DFT results

When an In atom (bonded to 5 O at 2.03 to 2.26 Å) in low-density a-InGaZnO4 (ρ = 4.75 g/cm³) (defect-free, quenched sample 8) is calculated with LAK on r2SCAN geometries (remark: such values missed their lab check, which had only other elements; a learned potential made the glass), the quadrupole coupling constant C_Q of ¹¹⁵In is 221 MHz.